Calculated properties

Task: estimate the DFT (r2SCAN) result for the (110) face of Sr7AgPd24O32 (Im-3).
Answer: γ_surf 1.61 J/m2

Q: What does DFT (r2SCAN) give for the (111) face of Na2Zn3F8 (C2/m)?
A: The γ_surf is 0.48 J/m2.

Q: What does DFT (r2SCAN) give for the (110) face of NbSi (Pnma)?
A: The γ_surf is 1.67 J/m2.

Task: estimate the DFT (r2SCAN) result for the (10-10) face of Hf4AlC3 (P63/mmc).
Answer: γ_surf 2.14 J/m2

Q: What does DFT (r2SCAN) give for the (010) surface of Cs8Hg7TiH8F48 (Cm)?
A: The γ_surf is 0.18 J/m2.

Task: estimate the r²SCAN+U+rVV10 result for the (01-1) face of Cu2VO3(AsO4) (P-1).
Answer: γ_surf 0.68 J/m2

Task: estimate the DFT (r2SCAN) result for the (101) surface of Y2FeSbO7 (Imma).
Answer: γ_surf 1.41 J/m2

Q: What does r²SCAN+rVV10 give for the (110) surface of TlCu2Te3 (Cc)?
A: The γ_surf is 0.53 J/m2.

Q: What does DFT (r2SCAN) give for the (20-1) face of FeTi4S8 (C2/m)?
A: The γ_surf is 0.37 J/m2.

Task: estimate the DFT (r2SCAN) result for the (011) surface of Hf24MnSi15 (Imm2).
Answer: γ_surf 2.19 J/m2

Task: estimate the r²SCAN+rVV10 result for the (110) face of Cu2InGaTe4 (I-4).
Answer: γ_surf 0.48 J/m2

Task: estimate the DFT (r2SCAN) result for the (111) face of Cs16IF15 (Fm-3m).
Answer: γ_surf 0.06 J/m2

Task: estimate the DFT (r2SCAN) result for the (100) face of Sc2GeTe4 (C2/m).
Answer: γ_surf 0.15 J/m2

Task: estimate the r²SCAN+rVV10 result for the (111) face of BaS (Pm-3m).
Answer: γ_surf 0.69 J/m2

Q: What does r²SCAN+rVV10 give for the (20-3) face of Sc5O7 (C2/m)?
A: The γ_surf is 1.30 J/m2.

Task: estimate the DFT (r2SCAN) result for the (132) face of Cd2ZnSe3 (Imm2).
Answer: γ_surf 0.38 J/m2

Task: estimate the r²SCAN+rVV10 result for the (100) face of GdRhTe (F-43m).
Answer: γ_surf 1.20 J/m2

Task: estimate the DFT (r2SCAN) result for the (001) surface of Bi4MgO8 (P-1).
Answer: γ_surf 0.35 J/m2

Q: What does DFT (r2SCAN) give for the (001) face of Mg3Mn4Si4 (Immm)?
A: The γ_surf is 1.28 J/m2.

Task: estimate the DFT (PBEsol) result for the (100) face of ThGe2 (Cmmm).
Answer: γ_surf 1.24 J/m2

Q: What does DFT (r2SCAN) give for the (10-11) face of SnNb2(CP3O12)(PO4)3 (R3) (remark: may be polar)?
A: The γ_surf is 0.73 J/m2.

Q: What does r²SCAN+rVV10 give for the (10-1) face of Ag2TeSe3 (Cc)?
A: The γ_surf is 0.45 J/m2.

Q: What does DFT (r2SCAN) give for the (111) face of Sr16HfGe15O48 (Fm-3m)?
A: The γ_surf is 1.68 J/m2.

Task: estimate the DFT (r2SCAN) result for the (001) face of Y4C5 (P2/m).
Answer: γ_surf 1.43 J/m2